Within DFT-r2SCAN, tetragonal ZrCo2Pd (space group P4/mmm, tetragonal) is found to have a net spin moment of 0.45 Bohr magnetons per atom.
orthorhombic BaPtGa3 (space group Cmcm, orthorhombic) was studied in DFT-r2SCAN, where its imaginary part of the interband dielectric function at 3 eV equals 10 and its imaginary part of the interband dielectric function at 5 eV equals 6.4.
tetragonal MgCo4In6 (space group I-42m, tetragonal) was studied in DFT-r2SCAN, where its Mg-site Vzz equals 0.55 ×10²¹ V/m², its asymmetry parameter of the electric field gradient at Mg equals 0.46, its Mg NQCC (absolute value) equals 2.66 MHz, its highest nuclear quadrupole resonance frequency of magnesium equals 0.768 MHz, its Co-site Vzz equals 1.43 ×10²¹ V/m² and its asymmetry parameter of the electric field gradient at Co equals 0.94.
rhombohedral Na3LiPb3O8 (space group R-3m, rhombohedral) was studied in DFT-r2SCAN, where its Na-site Vzz equals -0.33 ×10²¹ V/m², its asymmetry parameter of the electric field gradient at Na equals 0.47, its Na NQCC (absolute value) equals 0.838 MHz, its highest nuclear quadrupole resonance frequency of sodium equals 0.434 MHz, its Li-site Vzz equals 0.069 ×10²¹ V/m² and its asymmetry parameter of the electric field gradient at Li equals 0.00.
Within DFT-r2SCAN, tetragonal ZrZn12 (space group I4/mmm, tetragonal) is found to have a Zr 4d projected DOS at the Fermi level (states/eV per Zr atom) of 1.28 and a Zn 3d projected DOS at the Fermi level (states/eV per Zn atom) of 0.007.
The 119Sn Mössbauer spectrum of YAgSnTe3 (space group P21/m) was studied in r2SCAN+rVV10, where its Sn isomer shift relative to CaSnO3 or SnO2 equals 3.78 mm/s, its Sn quadrupole splitting equals 0.46 mm/s, its Sn-site Vzz equals -5.40 ×10²¹ V/m² and its asymmetry parameter of the electric field gradient at Sn equals 0.45.
trigonal Li6HfTi2N6 (space group P-3, trigonal) was studied in DFT-r2SCAN, where its shortest Li–N distance equals 1.97 Å, its shortest Ti–N distance equals 1.98 Å and its shortest Hf–N distance equals 2.19 Å.
monoclinic BiGeF7 (space group P2_1, monoclinic) was studied in DFT-r2SCAN, where its Bi-site Vzz equals 15.1 ×10²¹ V/m², its asymmetry parameter of the electric field gradient at Bi equals 0.94, its Bi NQCC (absolute value) equals 154 MHz, its highest nuclear quadrupole resonance frequency of bismuth equals 23.7 MHz, its Ge-site Vzz equals 0.77 ×10²¹ V/m² and its asymmetry parameter of the electric field gradient at Ge equals 0.53.
triclinic C16H16FN3O4 (space group P-1, triclinic) was studied in r2SCAN+rVV10, where its average Bader volume per C atom equals 9.1 Å^3, its average Bader volume per H atom equals 5.5 Å^3, its average Bader volume per O atom equals 15.5 Å^3, its average Bader volume per N atom equals 15.3 Å^3 and its average Bader volume per F atom equals 15.6 Å^3.
Within DFT-r2SCAN, tetragonal Ca2Rh4CuAs3 (space group P-4m2, tetragonal) is found to have a L* of 76, an a* value of 2, a CIELAB yellow-blue coordinate b* of -1 and a CIELAB chroma C* of 2.
orthorhombic PtU2S4 (space group Fdd2, orthorhombic) was studied in DFT-r2SCAN, where its site-projected magnetic moment of Pt equals -0.06 μB and its site-projected magnetic moment of U equals 1.93 μB.
B2 LiMg was studied in DFT-r2SCAN, where its reflectivity at 450 nm equals 73 %, its reflectivity at 550 nm equals 80 %, its reflectivity at 633 nm equals 75 % and its reflectivity at 650 nm equals 72 %.